First-principles data

Ti$_2$AgAl$_3$ (No. 65), (010) biaxial strain, ε$_∥$ = +1.5%, ε$_⊥$ = 0 by DFT-r2SCAN -> lowest optical phonon at the zone centre (negative if imaginary) 108.4 cm⁻¹
FeCoNi$_2$ (No. 123), (001) biaxial strain, ε$_∥$ = +2%, ε$_⊥$ = 0 by r2SCAN+SOC -> density of states within about 0.2 eV of the Fermi level 0.604 states/eV per atom, largest spin moment on one atom 3.057 μB, largest orbital moment on one atom, in size 0.073 μB
In$_5$AlAs$_6$ (No. 156), under uniaxial strain of -0.75% in the [1$\bar{1}$00] direction by DFT-HSE06 -> calculated band gap 0.7 eV
ordered Rb$_{0.5}$K$_{0.5}$TlBrCl (No. 10) by DFT (LDA) -> electron effective mass 0.41 m_e
NbMoPd (P4/nmm), -1% biaxial strain in the (001) plane by DFT-HSE06 -> density of states within about 0.2 eV of the Fermi level 0.477 states/eV per atom, energy relative to the unstrained cell 3.476 meV/atom, mean in-plane stress, positive in tension -3.538 GPa
BaO$_4$Br$_2$ (No. 68) by DFT-PBEsol -> mean electronic relative permittivity 3.516, long-wavelength refractive index (mean over directions) 1.875
V$_4$C$_3$ (No. 166) by r2SCAN+rVV10 -> density of states within about 0.2 eV of the Fermi level 0.465 states/eV per atom
PbCl$_4$ (No. 15), at p = 4.5 GPa by rVV10 -> lowest optical phonon at the zone centre (negative if imaginary) 38.94 cm⁻¹
wurtzite CdSe, biaxially strained by -0.5% in the (10$\bar{1}$0) plane by PET-OMat-S (machine-learned potential) -> energy relative to the unstrained cell 0.307 meV/atom, mean in-plane stress, positive in tension -0.335 GPa
Ta4As5P3 (P1) by DFT (LDA) -> formation energy -0.6 eV/atom
wurtzite MgSe (No. 186) by PBEsol+D3(BJ)+SOC -> lowest optical phonon at the zone centre (negative if imaginary) 50.79 cm⁻¹
AsTeCl (No. 186) by DFT (LDA) -> volume 25 Å³/atom